When substitutional Be on the Al site at the Sb-core 30° Shockley partial in AlSb (space group No. 216) (Burgers vector 1/6⟨112⟩, line along ⟨110⟩, glide plane (111), core structure: glide set, with its core atoms paired along the line, one defect per 17.5 Å of line) is calculated with r²SCAN (remark: this method missed its lab check in Si; includes the potential of a charged line, which depends on the cell), the binding energy to the dislocation in charge state -1 (positive = attractive) is 0.25 eV.

When Al substituting for Si at the Si-core Lomer edge dislocation in CSi (space group No. 216) (Burgers vector 1/2⟨110⟩, line along ⟨110⟩, glide plane (001), core structure: 5/7 ring, one defect per 12.3 Å of line) is calculated with dielectric-dependent r²SCAN hybrid on r²SCAN geometries (remark: the same calculation in r2SCAN missed its lab check in Si; the crystal between the cell's cores is strongly sheared), the binding energy to the dislocation in charge state -1 (positive = attractive) is 0.72 eV.